At the r2SCAN+rVV10 level, a Cl atom (bonded to Zr of the surface) of intact adsorbed Si2Cl6 on monoclinic ZrO2(-111) hydroxylated to 4.5 bridged OH groups/nm² (surface concentration Γ = 0.75 nm⁻²) (remark: partly dissociated, with a bond stretched by over 18%; a bond of the surface opens) shows a bond length Cl-Zr (to the surface) of 2.66 Å and a height above the adsorbate-free surface's top heavy atom of 0.7 Å. At the r2SCAN+rVV10 level, a Cl atom (bonded to Zr; one of 4 alike) of intact adsorbed ZrCl4 on β-Si3N4(0001) slab with 6.0 F and 6.0 NH per nm² on its surface (surface concentration Γ = 0.67 nm⁻²) shows a bond length Cl-Zr of 2.34 Å and a height above the adsorbate-free surface's top heavy atom of 2.0 Å. According to r2SCAN+rVV10, a Cl atom (in Cl3Zr; bonded to Zr; one of 3 alike) of reacted ZrCl4 (split into Cl3FZr (with F from the slab, on F) and Cl (on Si)) on F-capped Si(111) with F bonded 1:1 to the top-layer Si atoms (surface concentration Γ = 0.87 nm⁻²) (remark: an idealized termination; other products may be lower) has a bond length Cl-Zr of 2.33 Å and a height above the adsorbate-free surface's top heavy atom of 2.5 Å. At the r2SCAN+rVV10 level, a Cl atom (in Cl3Zr; bonded to Zr, and to Hf of the surface) of the adsorbed product of the step O-H* + ZrCl4 → O-ZrCl3* + HCl on amorphous HfO2 surface with OH at an areal density of 6.7 nm⁻² (surface concentration Γ = 0.84 nm⁻²) (remark: one small patch, and a learned potential made the glass; the product may have lower forms) shows a bond length Cl-Zr of 2.50 Å, a bond length Cl-Hf (to the surface) of 2.86 Å and a height above the adsorbate-free surface's top heavy atom of -0.6 Å.